Simulation summary

## As2In4PSb (Cm)
PET-MAD-S 1.6+D3(BJ) (machine-learned potential) results
bulk modulus K: 56 GPa

## CaCdI4 (C2/m)
PBE+D3(BJ) results
bulk modulus K: 16 GPa

## Si8TaTi3Zr4 (Pm)
MACE-MPA-0 (machine-learned potential) results
bulk modulus K: 155 GPa

## Si4Ti3W (Pm)
PET-OMAD-S (machine-learned potential) results
bulk modulus K: 165 GPa

## BIn3P4 (P-43m)
PBEsol+D3(BJ) results
bulk modulus K: 85 GPa

## Ba2ZrRuO6 (C2/m)
MACE-MPA-0 (machine-learned potential) results
bulk modulus K: 129 GPa

## GaGe (F-43m), on the lattice of SnGe
DFT-PBEsol results
bulk modulus K: 16 GPa

## B2 RuSi
PET-OMat-S (machine-learned potential) results
bulk modulus K: 249 GPa

## L12 Au3Pd (Pm-3m)
PET-OMat-S (machine-learned potential) results
bulk modulus K: 143 GPa

## IrPdSi2 (Pmm2)
PET-OMat-S (machine-learned potential) results
bulk modulus K: 184 GPa

## 4H-stannic sulfide
DFT (LDA) results
bulk modulus K: 42 GPa
measured: SnS2 (P-3m1): bulk modulus = 27.9 GPa

## CaHf2Pb2 (P4/nmm)
MACE-MPA-0 (machine-learned potential) results
bulk modulus K: 60 GPa